Relaxed structures from a DFT study of Mn on W's site at the 1/2⟨111⟩ 71° mixed dislocation in W (Im-3m)

They can include metastable forms and reference structures, such as a clean host or a free molecule. Learned potentials proposed many of the starting structures, and made any amorphous part.

The defect in the dipole's cell (MnW608), relaxed in PBEsol with the first 420 atoms held:
609
Lattice="37.532 0 -0.4553 1.2473 31.2353 0.4388 0 0 8.1959" pbc="T T T"
W 36.922 8.81 -0.157
W 33.022 10.916 -0.154
W 36.726 13.341 -0.213
W 25.342 1.913 -0.13
W 33.29 2.059 -0.055
W 29.279 4.149 -0.1
W 21.42 4.219 -0.142
W 37.208 4.397 -0.07
W 25.363 6.362 -0.116
W 33.159 6.452 -0.11
W 17.566 6.561 -0.118
W 29.231 8.595 -0.12
W 21.526 8.669 -0.101
W 25.385 10.83 -0.106
W 17.797 11.057 -0.054
W 21.614 13.177 -0.065
W 37.399 0.061 0.01
W 13.908 8.953 -0.039
W 6.756 9.249 0.12
W 10.371 11.446 0.058
W 6.653 13.708 0.131
W 2.994 11.273 0.212
W 22.564 31.059 0.244
W 3.523 6.744 0.343
W 3.838 2.419 0.469
W 7.911 0.322 0.568
W 7.907 4.784 0.565
W 15.943 0.062 0.672
W 20.04 2.066 0.737
W 11.978 2.424 0.666
W 35.546 11.012 0.735
W 27.98 1.911 0.811
W 24.043 4.155 0.781
W 31.907 4.207 0.823
W 16.131 4.413 0.751
W 27.957 6.356 0.797
W 20.171 6.474 0.792
W 35.771 6.537 0.798
W 12.288 6.76 0.789
W 24.091 8.611 0.802
W 31.803 8.641 0.783
W 16.423 8.842 0.838
W 27.934 10.818 0.79
W 20.313 10.959 0.836
W 35.968 2.169 0.872
W 12.826 11.303 0.92
W 16.62 13.393 0.892
W 16.709 17.959 0.935
W 9.076 9.259 1.008
W 9.16 13.718 0.997
W 12.926 15.843 0.955
W 9.161 18.182 1.005
W 5.337 20.39 1.029
W 12.977 20.359 0.983
W 16.852 22.491 0.982
W 9.16 22.655 1.008
W 13.052 24.835 1.013
W 5.264 24.85 1.003
W 1.271 26.945 0.972
W 17.036 26.93 1.043
W 9.16 27.111 1.008
W 5.193 29.272 0.968
W 13.122 29.267 1.047
W 5.451 11.428 1.072
W 1.678 13.475 1.123
W 5.385 15.907 1.051
W 1.912 8.925 1.174
W 2.36 4.516 1.311
W 6.277 6.861 1.318
W 2.561 0.18 1.399
W 6.558 2.53 1.437
W 37.383 29.07 1.386
W 10.575 0.283 1.526
W 14.682 2.297 1.61
W 10.719 4.663 1.593
W 22.698 1.971 1.667
W 30.627 1.967 1.747
W 26.66 4.128 1.707
W 18.784 4.309 1.671
W 34.549 4.293 1.742
W 22.768 6.404 1.702
W 30.556 6.389 1.712
W 14.949 6.658 1.708
W 26.66 8.584 1.707
W 18.968 8.748 1.732
W 34.368 8.715 1.682
W 30.483 10.849 1.685
W 22.843 10.88 1.731
W 11.452 9.096 1.848
W 15.3 11.17 1.795
W 19.111 13.28 1.779
W 15.421 15.735 1.838
W 7.911 11.514 1.931
W 11.654 13.638 1.864
W 7.902 15.95 1.929
W 11.69 18.141 1.892
W 15.507 20.279 1.878
W 7.886 20.421 1.924
W 4.017 22.598 1.932
W 11.729 22.629 1.912
W 15.649 24.765 1.923
W 7.863 24.883 1.917
W 3.912 27.032 1.891
W 11.777 27.084 1.933
W 7.839 29.327 1.903
W 4.376 9.074 2.019
W 4.16 13.613 1.998
W 4.102 18.114 1.963
W 15.78 29.173 1.978
W 19.877 31.177 2.043
W 0.517 11.131 2.072
W 0.861 6.637 2.158
W 35.952 31.177 2.249
W 5.245 0.282 2.342
W 1.129 2.289 2.257
W 5.096 4.655 2.27
W 9.261 2.533 2.429
W 13.256 0.18 2.469
W 17.369 2.176 2.541
W 9.531 6.867 2.54
W 36.726 13.341 2.519
W 25.342 1.913 2.602
W 29.279 4.149 2.632
W 21.42 4.219 2.59
W 13.451 4.529 2.555
W 25.363 6.362 2.616
W 33.159 6.452 2.622
W 17.566 6.561 2.614
W 29.231 8.595 2.612
W 21.526 8.669 2.631
W 36.922 8.81 2.575
W 25.385 10.83 2.626
W 33.022 10.916 2.578
W 37.399 0.061 2.742
W 33.29 2.059 2.677
W 37.208 4.397 2.662
W 13.908 8.953 2.693
W 17.797 11.057 2.678
W 21.614 13.177 2.667
W 14.137 13.515 2.74
W 17.91 15.619 2.723
W 10.371 11.446 2.79
W 10.42 15.925 2.807
W 14.206 18.062 2.78
W 6.628 18.173 2.849
W 18.023 20.182 2.768
W 10.435 20.409 2.82
W 6.588 22.644 2.835
W 14.294 22.57 2.815
W 18.254 24.677 2.832
W 2.66 24.786 2.824
W 10.456 24.877 2.831
W 6.541 27.09 2.815
W 2.529 29.18 2.769
W 10.478 29.326 2.844
W 6.756 9.249 2.852
W 2.994 11.273 2.944
W 6.653 13.708 2.863
W 2.88 15.809 2.904
W 2.798 20.323 2.869
W 14.401 27.02 2.856
W 18.451 29.062 2.905
W 22.564 31.059 2.976
W 3.523 6.744 3.075
W 3.838 2.419 3.201
W 7.911 0.322 3.3
W 7.907 4.784 3.297
W 15.943 0.062 3.404
W 11.978 2.424 3.398
W 27.98 1.911 3.543
W 20.04 2.066 3.469
W 24.043 4.155 3.513
W 16.131 4.413 3.483
W 27.957 6.356 3.529
W 20.171 6.474 3.524
W 35.771 6.537 3.53
W 12.288 6.76 3.521
W 24.091 8.611 3.534
W 31.803 8.641 3.515
W 27.934 10.818 3.522
W 35.546 11.012 3.467
W 35.968 2.169 3.604
W 31.907 4.207 3.555
W 16.423 8.842 3.57
W 20.313 10.959 3.568
W 16.62 13.393 3.624
W 9.076 9.259 3.741
W 12.826 11.303 3.652
W 9.16 13.718 3.729
W 12.926 15.843 3.687
W 16.709 17.959 3.667
W 9.161 18.182 3.737
W 12.977 20.359 3.715
W 16.852 22.491 3.714
W 9.16 22.655 3.74
W 13.052 24.835 3.745
W 5.264 24.85 3.735
W 1.271 26.945 3.704
W 9.16 27.111 3.74
W 5.193 29.272 3.7
W 5.451 11.428 3.804
W 5.385 15.907 3.783
W 5.337 20.39 3.761
W 17.036 26.93 3.775
W 13.122 29.267 3.779
W 1.912 8.925 3.906
W 1.678 13.475 3.855
W 2.36 4.516 4.043
W 6.277 6.861 4.05
W 2.561 0.18 4.131
W 37.383 29.07 4.118
W 6.558 2.53 4.169
W 10.576 0.283 4.258
W 14.682 2.297 4.342
W 10.719 4.663 4.325
W 22.698 1.971 4.399
W 26.66 4.128 4.439
W 18.784 4.309 4.403
W 22.768 6.404 4.434
W 30.556 6.389 4.444
W 14.949 6.658 4.44
W 26.66 8.584 4.439
W 34.368 8.715 4.414
W 30.483 10.849 4.417
W 30.627 1.967 4.479
W 34.549 4.293 4.474
W 18.968 8.748 4.464
W 22.843 10.88 4.463
W 15.3 11.17 4.526
W 19.111 13.28 4.511
W 11.452 9.096 4.58
W 11.655 13.638 4.596
W 15.421 15.735 4.57
W 11.69 18.141 4.624
W 15.507 20.279 4.61
W 11.729 22.629 4.644
W 7.863 24.883 4.649
W 3.912 27.032 4.623
W 7.839 29.327 4.635
W 7.911 11.514 4.663
W 4.16 13.613 4.73
W 7.902 15.95 4.661
W 4.102 18.114 4.695
W 7.886 20.421 4.656
W 4.017 22.598 4.664
W 15.649 24.765 4.655
W 11.777 27.084 4.665
W 15.78 29.173 4.71
W 4.376 9.074 4.751
W 0.517 11.131 4.804
W 19.877 31.177 4.775
W 0.861 6.637 4.89
W 1.129 2.289 4.989
W 5.096 4.655 5.002
W 35.952 31.177 4.981
W 5.245 0.282 5.074
W 13.256 0.18 5.201
W 9.261 2.533 5.161
W 25.342 1.913 5.334
W 17.369 2.176 5.273
W 21.42 4.219 5.322
W 13.451 4.529 5.287
W 25.363 6.362 5.348
W 17.566 6.561 5.346
W 9.53 6.866 5.272
W 29.231 8.595 5.344
W 36.922 8.81 5.307
W 33.022 10.916 5.31
W 36.726 13.341 5.251
W 33.29 2.059 5.409
W 29.279 4.149 5.364
W 37.207 4.397 5.394
W 33.159 6.452 5.354
W 21.526 8.669 5.363
W 13.908 8.953 5.425
W 25.385 10.83 5.358
W 17.797 11.057 5.41
W 21.614 13.177 5.399
W 37.399 0.061 5.474
W 10.371 11.446 5.522
W 14.137 13.515 5.472
W 17.91 15.619 5.455
W 10.42 15.925 5.539
W 14.206 18.062 5.511
W 18.023 20.182 5.5
W 14.294 22.57 5.547
W 6.541 27.09 5.547
W 2.529 29.18 5.501
W 6.756 9.249 5.584
W 6.653 13.708 5.595
W 2.88 15.809 5.636
W 6.628 18.173 5.581
W 2.798 20.323 5.601
W 10.435 20.409 5.552
W 6.588 22.644 5.567
W 18.254 24.677 5.564
W 2.66 24.786 5.556
W 10.456 24.877 5.563
W 14.401 27.02 5.588
W 18.451 29.062 5.637
W 10.478 29.326 5.576
W 2.994 11.273 5.676
W 22.564 31.059 5.708
W 3.523 6.744 5.807
W 3.838 2.419 5.933
W 7.911 0.322 6.032
W 7.907 4.784 6.029
W 15.943 0.062 6.136
W 11.978 2.424 6.13
W 20.04 2.066 6.201
W 24.043 4.155 6.245
W 16.131 4.413 6.215
W 31.803 8.641 6.246
W 35.546 11.012 6.199
W 27.98 1.911 6.275
W 35.968 2.169 6.336
W 31.907 4.207 6.287
W 27.957 6.356 6.261
W 20.171 6.474 6.256
W 35.771 6.537 6.262
W 12.288 6.76 6.253
W 24.091 8.611 6.266
W 16.423 8.842 6.302
W 27.934 10.818 6.254
W 20.313 10.959 6.3
W 12.826 11.303 6.384
W 16.62 13.393 6.356
W 12.926 15.843 6.419
W 16.709 17.959 6.399
W 12.977 20.359 6.447
W 16.852 22.491 6.446
W 1.271 26.945 6.436
W 5.193 29.272 6.432
W 9.076 9.26 6.472
W 5.451 11.428 6.536
W 9.16 13.718 6.46
W 5.385 15.907 6.515
W 9.161 18.182 6.469
W 5.337 20.39 6.493
W 9.16 22.655 6.472
W 13.052 24.835 6.477
W 5.264 24.85 6.467
W 17.036 26.93 6.507
W 9.16 27.111 6.472
W 13.122 29.267 6.511
W 1.912 8.925 6.638
W 1.678 13.475 6.587
W 2.36 4.516 6.775
W 6.277 6.861 6.782
W 2.561 0.18 6.863
W 6.558 2.53 6.901
W 37.383 29.07 6.85
W 10.575 0.283 6.99
W 22.698 1.971 7.132
W 14.682 2.297 7.074
W 18.784 4.309 7.135
W 10.719 4.663 7.057
W 34.368 8.715 7.146
W 30.483 10.849 7.149
W 30.627 1.967 7.211
W 26.66 4.128 7.171
W 34.549 4.293 7.206
W 22.768 6.404 7.166
W 30.556 6.389 7.176
W 14.949 6.658 7.172
W 26.66 8.584 7.171
W 18.968 8.748 7.196
W 22.843 10.88 7.195
W 19.111 13.28 7.243
W 11.452 9.096 7.312
W 15.3 11.17 7.259
W 11.654 13.638 7.328
W 15.421 15.735 7.302
W 15.507 20.279 7.342
W 7.911 11.514 7.395
W 7.902 15.95 7.393
W 4.102 18.114 7.427
W 11.69 18.141 7.356
W 7.886 20.421 7.388
W 4.017 22.598 7.396
W 11.729 22.629 7.376
W 15.649 24.765 7.387
W 7.863 24.883 7.381
W 3.912 27.032 7.355
W 11.777 27.084 7.397
W 15.78 29.173 7.442
W 7.839 29.327 7.367
W 4.376 9.074 7.483
W 0.517 11.131 7.536
W 4.16 13.613 7.462
W 19.877 31.177 7.507
W 0.861 6.637 7.622
W 1.129 2.289 7.721
W 5.096 4.655 7.734
W 35.952 31.177 7.713
W 5.245 0.282 7.806
W 13.256 0.18 7.933
W 9.261 2.532 7.893
W 17.369 2.176 8.005
W 13.451 4.529 8.019
W 9.531 6.866 8.004
W 14.137 13.515 8.204
W 17.91 15.619 8.187
W 14.206 18.062 8.244
W 18.023 20.182 8.232
W 2.529 29.18 8.234
W 10.42 15.925 8.271
W 6.628 18.173 8.313
W 2.798 20.323 8.333
W 10.435 20.409 8.284
W 6.588 22.644 8.299
W 14.294 22.57 8.279
W 18.254 24.677 8.296
W 2.66 24.786 8.288
W 10.456 24.877 8.295
W 14.401 27.02 8.32
W 6.541 27.09 8.279
W 10.478 29.326 8.308
W 2.88 15.809 8.368
W 18.451 29.062 8.369
W 29.191 13.066 -0.135
W 26.251 24.383 0.163
W 22.366 26.712 0.158
W 26.557 28.705 0.28
W 30.688 26.551 0.432
W 30.571 30.951 0.37
W 34.683 28.944 0.455
W 35.298 20.111 0.643
W 34.943 24.6 0.554
W 35.433 15.555 0.689
W 31.662 17.625 0.714
W 31.366 22.174 0.67
W 24.131 13.102 0.823
W 31.718 13.124 0.751
W 27.919 15.291 0.787
W 27.932 19.745 0.783
W 20.402 15.508 0.876
W 24.175 17.616 0.852
W 20.53 20.074 0.921
W 24.405 22.158 0.872
W 1.447 22.525 1.032
W 20.872 24.58 1.006
W 1.59 18.02 1.079
W 25.089 26.583 1.118
W 21.136 28.943 1.104
W 25.245 30.957 1.187
W 29.255 28.699 1.271
W 33.254 31.054 1.314
W 29.477 24.307 1.355
W 33.441 26.712 1.398
W 37.802 20.23 1.524
W 33.877 22.316 1.533
W 37.575 24.702 1.46
W 34.23 13.221 1.636
W 37.921 15.685 1.569
W 34.143 17.764 1.591
W 30.377 19.803 1.635
W 26.658 13.059 1.71
W 30.436 15.331 1.663
W 26.666 17.529 1.72
W 26.795 22 1.684
W 22.897 15.402 1.76
W 19.205 17.85 1.823
W 23.011 19.948 1.796
W 19.405 22.396 1.878
W 23.526 24.482 1.926
W 19.688 26.826 1.963
W 23.84 28.817 2.047
W 27.901 26.445 2.137
W 27.909 30.913 2.144
W 31.968 28.807 2.241
W 36.137 26.84 2.328
W 36.417 22.431 2.414
W 32.273 24.486 2.364
W 32.941 15.428 2.541
W 36.626 17.899 2.472
W 32.824 19.967 2.499
W 29.191 13.066 2.597
W 25.402 15.322 2.641
W 29.169 17.532 2.583
W 29.089 21.96 2.567
W 21.692 17.733 2.708
W 25.469 19.81 2.658
W 21.928 22.291 2.76
W 26.278 24.37 2.892
W 22.366 26.711 2.891
W 26.557 28.705 3.012
W 30.572 30.952 3.102
W 30.694 26.556 3.163
W 34.683 28.944 3.187
W 34.947 24.6 3.285
W 35.432 15.555 3.421
W 31.662 17.624 3.449
W 35.3 20.11 3.374
W 31.441 22.153 3.428
W 31.717 13.125 3.484
W 27.919 15.291 3.52
W 27.922 19.731 3.517
W 24.13 13.102 3.555
W 20.402 15.508 3.609
W 24.174 17.614 3.586
W 24.399 22.155 3.605
W 20.531 20.075 3.655
W 20.872 24.58 3.739
W 1.59 18.019 3.811
W 1.448 22.525 3.764
W 25.098 26.577 3.848
W 21.136 28.943 3.836
W 25.245 30.957 3.919
W 29.256 28.7 4.004
W 33.254 31.053 4.047
W 29.508 24.351 4.112
W 33.443 26.712 4.131
W 37.575 24.702 4.192
W 37.921 15.685 4.301
W 34.143 17.762 4.322
W 37.803 20.229 4.255
W 33.897 22.312 4.273
W 26.658 13.06 4.441
W 34.23 13.221 4.367
W 30.436 15.329 4.394
W 30.376 19.802 4.376
W 26.783 21.99 4.436
W 22.897 15.402 4.492
W 26.665 17.53 4.453
W 23.013 19.951 4.531
W 19.205 17.85 4.555
W 19.407 22.397 4.611
W 23.532 24.48 4.657
W 19.688 26.826 4.695
W 23.84 28.817 4.778
W 27.902 26.449 4.871
W 27.909 30.914 4.876
W 31.966 28.803 4.974
W 36.424 22.43 5.147
W 32.276 24.483 5.099
W 36.137 26.839 5.06
W 36.626 17.899 5.204
W 32.826 19.962 5.236
W 29.191 13.066 5.33
W 32.94 15.43 5.274
W 29.169 17.534 5.319
W 29.086 21.969 5.348
W 25.402 15.32 5.373
W 21.691 17.733 5.44
W 25.472 19.818 5.399
W 21.944 22.294 5.495
W 26.289 24.374 5.626
W 22.367 26.712 5.622
W 26.557 28.706 5.743
W 30.572 30.952 5.834
W 30.695 26.55 5.907
W 34.683 28.944 5.919
W 34.945 24.601 6.019
W 35.301 20.108 6.107
W 31.718 13.124 6.215
W 35.433 15.554 6.153
W 31.663 17.623 6.182
W 31.435 22.153 6.174
W 24.13 13.102 6.287
W 27.919 15.291 6.251
W 20.402 15.508 6.34
W 24.174 17.615 6.317
W 27.922 19.729 6.257
W 20.532 20.077 6.386
W 24.445 22.167 6.354
W 1.59 18.019 6.543
W 1.448 22.525 6.496
W 20.873 24.58 6.47
W 25.095 26.581 6.578
W 21.136 28.943 6.567
W 29.254 28.697 6.736
W 25.245 30.957 6.651
W 33.253 31.052 6.778
W 29.462 24.296 6.871
W 37.575 24.702 6.924
W 33.442 26.712 6.864
W 37.92 15.685 7.033
W 37.803 20.229 6.988
W 33.897 22.313 7.006
W 34.229 13.222 7.099
W 30.435 15.33 7.127
W 34.142 17.765 7.056
W 30.366 19.823 7.113
W 26.658 13.059 7.174
W 22.897 15.403 7.224
W 26.666 17.531 7.187
W 26.893 22.036 7.213
W 19.205 17.85 7.286
W 23.016 19.953 7.261
W 19.407 22.397 7.341
W 23.528 24.481 7.385
W 19.688 26.826 7.426
W 23.84 28.817 7.51
W 27.897 26.44 7.604
W 27.909 30.914 7.607
W 31.969 28.807 7.706
W 32.262 24.479 7.832
W 36.137 26.839 7.792
W 36.626 17.899 7.936
W 36.422 22.431 7.88
W 32.941 15.427 8.006
W 29.17 17.534 8.048
W 32.818 19.972 7.968
Mn 29.107 21.849 8.045
W 25.402 15.32 8.105
W 25.479 19.821 8.122
W 21.692 17.734 8.171
W 21.932 22.291 8.222
